DFT results

According to PBEsol+DMFT at 600 K, paramagnetic, CaCuO2 (space group Cmcm) (double counting: following, kelvin: 600) has a largest persistent on-site moment along one axis in the paramagnetic DMFT solution of 0.8 μB and a largest DMFT instantaneous local moment m_inst along the spin quantisation axis of 0.93 μB.

According to PBEsol+DMFT at 600 K, paramagnetic, Rb2CrCl4 (space group Cmce) (double counting: following, kelvin: 600) has a largest persistent on-site moment along one axis in the paramagnetic DMFT solution of 3.9 μB and a largest DMFT instantaneous local moment m_inst along the spin quantisation axis of 3.99 μB.

According to PBEsol+DMFT at 600 K, paramagnetic, CaCu2O3 (space group Pmmn) (double counting: following, kelvin: 600) has a largest persistent on-site moment along one axis in the paramagnetic DMFT solution of 0.8 μB and a largest DMFT instantaneous local moment m_inst along the spin quantisation axis of 0.93 μB.

At the PBEsol+DMFT at 600 K, paramagnetic level, Na3CrF6 (space group P21/c) (double counting: following, kelvin: 600) shows a largest persistent on-site moment along one axis in the paramagnetic DMFT solution of 2.9 μB and a largest DMFT instantaneous local moment m_inst along the spin quantisation axis of 3.02 μB.

At the PBEsol+DMFT at 600 K with a fixed double counting, paramagnetic level, K2AgCuF6 (space group Fm-3m) (double counting: fixed, kelvin: 600) shows a largest persistent on-site moment along one axis in the paramagnetic DMFT solution of 0.9 μB and a largest DMFT instantaneous local moment m_inst along the spin quantisation axis of 0.98 μB.

According to PBEsol+DMFT at 600 K with a fixed double counting, paramagnetic, Ba2CoMnO6 (space group C2/m) (double counting: fixed, kelvin: 600) has a largest persistent on-site moment along one axis in the paramagnetic DMFT solution of 2.8 μB and a largest DMFT instantaneous local moment m_inst along the spin quantisation axis of 3.06 μB.

According to PBEsol+DMFT at 600 K, paramagnetic, Na2CoTeO6 (space group R3) (double counting: following, kelvin: 600) has a largest persistent on-site moment along one axis in the paramagnetic DMFT solution of 1.0 μB and a largest DMFT instantaneous local moment m_inst along the spin quantisation axis of 1.55 μB.

At the PBEsol+DMFT at 600 K with a fixed double counting, paramagnetic level, Fe4BN5 (space group I-4) (double counting: fixed, kelvin: 600) shows a largest persistent on-site moment along one axis in the paramagnetic DMFT solution of 0.8 μB and a largest DMFT instantaneous local moment m_inst along the spin quantisation axis of 2.10 μB.